DFT results

Q: What does an optimally tuned hybrid (PBE-based) give for tetragonal Be1 Te2 Zn1 (space group No. 122)?
A: The optimally tuned short-range exact-exchange fraction is 34.8 % and the Wannier spread Ω of the orbital used for tuning is 3.48 Å².

Task: estimate the an optimally tuned hybrid (PBE-based) result for tetragonal Be1 Se4 Zn3 (space group No. 121).
Answer: optimally tuned short-range exact-exchange fraction 34.9 % and Wannier spread Ω of the orbital used for tuning 2.87 Å²

Q: What does an optimally tuned hybrid (PBE-based) give for tetragonal Al1 In1 P2 (space group No. 115)?
A: The optimally tuned short-range exact-exchange fraction is 24.2 % and the Wannier spread Ω of the orbital used for tuning is 3.60 Å².

Task: estimate the an optimally tuned hybrid (PBE-based) result for tetragonal Se4 Sn1 Zn2 (space group No. 121).
Answer: optimally tuned short-range exact-exchange fraction 31.3 % and Wannier spread Ω of the orbital used for tuning 2.68 Å²